Q: What does HSE06 give for Mg2NiAg (Fm-3m)?
A: The formation energy is -0.14 eV/atom.

Task: estimate the N12 result for CuSrO2 (Cmmm, no. 65).
Answer: formation energy -1.58 eV/atom